Simulation summary

formula & space group & system & functional & remark & result \\
\hline
bare TiN(100) & - & ordered monolayer of the thiol C12H23F3S (R-SH → RS* + ½ H2, R = 12,12,12-trifluorododecyl), 3.2 molecules per nm², 2 per cell & rev-vdW-DF2 & this kind of calculation missed its lab check; such changes were mostly too negative & work function shift relative to the uncoated surface 2.03 eV \\
zinc-blende CdTe & F-43m & Cl on Te's site next to In on Cd's site, charge 0, C3v symmetry, local vibrational mode: the only one, 2-fold degenerate & r2SCAN meta-GGA & may lie within the host's longitudinal optical band & harmonic ν̃(³⁷Cl) − ν̃(³⁵Cl) with the defect's Cl substituted -0.8 cm-1 \\